DFT results

Q: What does rev-vdW-DF2 give for the band of the rock of CH3 bonded to N (the 4th highest in wavenumber of 4 such; 3 modes per cell) at the reacting site after the step Hf-O-H* + SiH(NMe2)3 → Hf-O-SiH(NMe2)2* + HNMe2 (earlier: HfCl4 binds at O-H and loses Cl as HCl, then H2O replaces the grafted group's Cl with OH, releasing HCl (three times)) on hydroxylated α-cristobalite SiO2(101) (single silanols, 4.9 OH/nm²) (1.6 nm² supercell) (remark: not checked against measurements; the product may have lower forms)?
A: The infrared intensity per cell for polarization perpendicular to the surface is 7.6 km/mol.